Simulation summary

- ordered Cd0.5Zn0.5Te (space group I-42d): HSE06 theoretical direct band gap 1.88 eV, theoretical band gap with SOC 1.59 eV
- Gd2CuTiO6 (gadolinium copper titanium oxide) (space group P21/m): r²SCAN theoretical direct band gap 1.34 eV
- GdYH2O2 (space group I-42d): HSE06 theoretical direct band gap 4.97 eV, theoretical band gap with SOC 4.77 eV
- Re2PS4I2 (space group P-1): HSE06 theoretical direct band gap 1.92 eV
- AgOCN (space group P21/m): HSE06 theoretical direct band gap 4.68 eV, theoretical band gap with SOC 4.42 eV
- RaSr2PbTe4 (radium strontium lead telluride) (space group Cmmm): HSE06 theoretical direct band gap 2.74 eV
- HgTiO3 (space group R-3c): HSE06 theoretical direct band gap 2.79 eV, theoretical band gap with SOC 2.73 eV
- Ba2HfTiO6 (barium hafnium titanium oxide) (space group P4/mmm): HSE06 theoretical direct band gap 3.42 eV